Simulation summary

## hafnium diffusion along the (11-22)[1-100] symmetric tilt grain boundary in hexagonal close-packed ruthenium
r2SCAN meta-GGA results
remark: this method missed its lab check
energy of substitutional Hf relative to the lowest-energy Hf configuration there: 0.00 eV
energy of substitutional Hf paired with an Ru-site vacancy, relative to the lowest-energy Hf state there: 1.73 eV